First-principles data

Formula; System; Theory; Largest ∠Cl–V–Cl [deg]
gaseous V(CF3)Cl3; name: trichloro(trifluoromethyl)vanadium; ωB97X-D3(BJ); 118